- ZrMoSi in P-62m: MACE-MPA-0 (machine-learned potential) C44 103.4 GPa, ν (Hill average) 0.295, longitudinal wave velocity of the polycrystalline aggregate 6.764 km s⁻¹, polycrystalline transverse sound velocity 3.647 km s⁻¹, Θ_D (elastic) 473.1 K
- RuRh₂Ag in P4/mmm: MACE-MPA-0 (machine-learned potential) C44 84.99 GPa, ν (Hill average) 0.297, longitudinal wave velocity of the polycrystalline aggregate 5.093 km s⁻¹, polycrystalline transverse sound velocity 2.735 km s⁻¹, Θ_D (elastic) 369.4 K
- Zr₅Ta in P-62m: EAM (force field) (remark: doubtful: the cell is unstable against strain in DFT) C44 28.85 GPa, ν (Hill average) 0.366, longitudinal wave velocity of the polycrystalline aggregate 4.271 km s⁻¹, polycrystalline transverse sound velocity 1.961 km s⁻¹, Θ_D (elastic) 233.6 K
- PbGe2Si7 in R3m: PET-OMat-S (machine-learned potential) C44 37.09 GPa, ν (Hill average) 0.244, longitudinal wave velocity of the polycrystalline aggregate 5.553 km s⁻¹, polycrystalline transverse sound velocity 3.232 km s⁻¹, Θ_D (elastic) 376.3 K
- Na2Mg2PAs in P4mm: PET-OMAD-S (machine-learned potential) C44 14.78 GPa, ν (Hill average) 0.259, longitudinal wave velocity of the polycrystalline aggregate 4.978 km s⁻¹, polycrystalline transverse sound velocity 2.839 km s⁻¹, Θ_D (elastic) 335.3 K
- SrZn2P in I-4m2: PET-OMat-S (machine-learned potential) C44 6.38 GPa, ν (Hill average) 0.363, longitudinal wave velocity of the polycrystalline aggregate 3.890 km s⁻¹, polycrystalline transverse sound velocity 1.802 km s⁻¹, Θ_D (elastic) 214.1 K
- Mg₃Y₂La in P4/mmm: MACE-MPA-0 (machine-learned potential) C44 37.67 GPa, ν (Hill average) 0.245
- ZrCu₆Al in P4/mmm: MACE-MPA-0 (machine-learned potential) C44 70.87 GPa, ν (Hill average) 0.384, longitudinal wave velocity of the polycrystalline aggregate 4.803 km s⁻¹, polycrystalline transverse sound velocity 2.088 km s⁻¹, Θ_D (elastic) 293.0 K
- Hf2Sn in I4/mcm: PET-OMat-S (machine-learned potential) C44 62.61 GPa, ν (Hill average) 0.281, longitudinal wave velocity of the polycrystalline aggregate 3.954 km s⁻¹, polycrystalline transverse sound velocity 2.182 km s⁻¹, Θ_D (elastic) 256.8 K
- MgAl₂Se₄ in I-42m: PET-MAD-S 1.6 (machine-learned potential) C44 25.38 GPa, ν (Hill average) 0.272
- Mg₃In₂Se₆ in R3: DFT-PBEsol C44 13.17 GPa, frequency of the highest optical mode at Γ in the computed cell 327.8 cm^-1, ν (Hill average) 0.305, longitudinal wave velocity of the polycrystalline aggregate 3.365 km s⁻¹, polycrystalline transverse sound velocity 1.781 km s⁻¹, Θ_D (elastic) 196.2 K
- La₃PdAl₃Si₂ in P-62m: PET-OMat-S (machine-learned potential) C44 65.39 GPa, ν (Hill average) 0.263, longitudinal wave velocity of the polycrystalline aggregate 4.863 km s⁻¹, polycrystalline transverse sound velocity 2.759 km s⁻¹, Θ_D (elastic) 324.9 K
- ordered Cd₀.₅Hg₀.₅Se₀.₂₅Te₀.₇₅ in P3m1: PET-OMat-S (machine-learned potential) C44 11.34 GPa, ν (Hill average) 0.332, longitudinal wave velocity of the polycrystalline aggregate 2.853 km s⁻¹, polycrystalline transverse sound velocity 1.430 km s⁻¹, Θ_D (elastic) 145.8 K
- In3Ga5Sb8 in R3m: DFT-PBEsol C44 22.84 GPa, ν (Hill average) 0.279, calculated Vickers hardness (empirical relation) 3.693 GPa, longitudinal wave velocity of the polycrystalline aggregate 3.768 km s⁻¹, polycrystalline transverse sound velocity 2.088 km s⁻¹, Θ_D (elastic) 220.8 K
- Ti3PtCo2 in P4/mmm: PET-OMat-S (machine-learned potential) C44 54.70 GPa, ν (Hill average) 0.363, longitudinal wave velocity of the polycrystalline aggregate 5.144 km s⁻¹, polycrystalline transverse sound velocity 2.388 km s⁻¹, Θ_D (elastic) 332.6 K
- KGeSb in P3m1: DFT-PBEsol C44 15.08 GPa, ν (Hill average) 0.257, longitudinal wave velocity of the polycrystalline aggregate 3.488 km s⁻¹, polycrystalline transverse sound velocity 1.996 km s⁻¹, Θ_D (elastic) 209.6 K
- Mn₃FeNi₂ in P4/mmm: SevenNet-l3i5 (machine-learned potential) (remark: doubtful: it relaxed to a cell whose proportions differ from the given one's by over 8%) C44 112.5 GPa, ν (Hill average) 0.396
- Mn₂InGe in I4mm: PET-OMat-S (machine-learned potential) C44 59.68 GPa, ν (Hill average) 0.203, longitudinal wave velocity of the polycrystalline aggregate 4.276 km s⁻¹, polycrystalline transverse sound velocity 2.611 km s⁻¹, Θ_D (elastic) 344.8 K
- ordered In₀.₂Ga₀.₈P₀.₈Sb₀.₂ in R3m: PET-MAD-S 1.6 (machine-learned potential) C44 32.85 GPa, ν (Hill average) 0.263, calculated Vickers hardness (empirical relation) 5.791 GPa, longitudinal wave velocity of the polycrystalline aggregate 5.073 km s⁻¹, polycrystalline transverse sound velocity 2.876 km s⁻¹, Θ_D (elastic) 335.3 K
- Ta2Nb3CN4 in P-6m2: PET-OMat-S (machine-learned potential) C44 180.7 GPa, ν (Hill average) 0.236, longitudinal wave velocity of the polycrystalline aggregate 7.427 km s⁻¹, polycrystalline transverse sound velocity 4.368 km s⁻¹, Θ_D (elastic) 644.9 K
- NbIr₄ in I4/m: PET-OMat-S (machine-learned potential) C44 212.6 GPa, ν (Hill average) 0.256, longitudinal wave velocity of the polycrystalline aggregate 5.231 km s⁻¹, polycrystalline transverse sound velocity 2.996 km s⁻¹, Θ_D (elastic) 400.4 K
- ordered Rb₀.₅Na₀.₅LiSe in P4mm: PET-OMat-S (machine-learned potential) C44 6.27 GPa, ν (Hill average) 0.269, longitudinal wave velocity of the polycrystalline aggregate 3.318 km s⁻¹, polycrystalline transverse sound velocity 1.864 km s⁻¹, Θ_D (elastic) 210.0 K
- AlB₃P₂As₂ in P3m1: PET-OMat-S (machine-learned potential) C44 63.27 GPa, ν (Hill average) 0.224, calculated Vickers hardness (empirical relation) 11.43 GPa, longitudinal wave velocity of the polycrystalline aggregate 7.435 km s⁻¹, polycrystalline transverse sound velocity 4.437 km s⁻¹, Θ_D (elastic) 597.6 K
- CdSnSb₂ in I-42d: DFT-PBEsol C44 24.78 GPa, ν (Hill average) 0.311, longitudinal wave velocity of the polycrystalline aggregate 3.435 km s⁻¹, polycrystalline transverse sound velocity 1.800 km s⁻¹, Θ_D (elastic) 184.5 K